DFT results

At the GGA-PBEsol level, ScMoSnN (space group P-6m2) (remark: without LO-TO splitting) shows a highest-frequency Γ mode without LO–TO splitting of 594 cm^-1.
According to HSE06, HfTaNi4Si4 (space group Cmmm) (remark: without LO-TO splitting) has a highest-frequency Γ mode without LO–TO splitting of 537 cm^-1.